- Y7TiW7SiO32 [P1]: r2SCAN+U (remark: the magnetic order is undecided) net magnetic moment 0.06 μB/atom
- LiPtRhO4 [P21/m, no. 11]: r2SCAN meta-GGA formation energy -1.13 eV/atom
- BeGaAlO4 [Pnma, no. 62], neutral oxygen monovacancy (V_O), oxygen chemical potential at its upper limit: r2SCAN meta-GGA formation energy 6.33 eV
- Gd3LuMgSi3O13 [P63]: r2SCAN+U ΔSCF Stokes shift of Ce³⁺ 0.38 eV
- Nd2Si3O9 [P63/mcm, no. 193]: HSE06 hybrid DFT (remark: 4f levels left out) calculated band gap 6.18 eV
- ZnSc3GaAl2O10 [P21/c]: HSE06 hybrid DFT calculated band gap 4.78 eV
- AlTi6O3 [P63/mmc, no. 194]: DFT (PBEsol) shear modulus 114 GPa, Young's modulus 283 GPa
- Ca7Pb2Ge7F48 [R3]: r2SCAN meta-GGA electron self-trapping energy 1.88 eV, depth of the self-trapped electron's level 3.60 eV